| formula | case | method | remark | harmonic wavenumber [cm⁻¹] |
|---|---|---|---|---|
| OH-terminated amorphous SiO$_2$ (4.1 OH nm⁻²) | band of the Si-O stretch of OH bonded to Si (mixed with the bend of OH bonded to Si; the lower in wavenumber of 2 such; one mode per cell) at the reacting site after the step O-H* + Si(nPr)Cl3 → O-Si(nPr)Cl2* + HCl, 1.5 nm² per periodic cell | r2SCAN+rVV10 | such values missed their lab check in r2SCAN+rVV10; one small patch, and a learned potential made the glass; the product may have lower forms | 905 |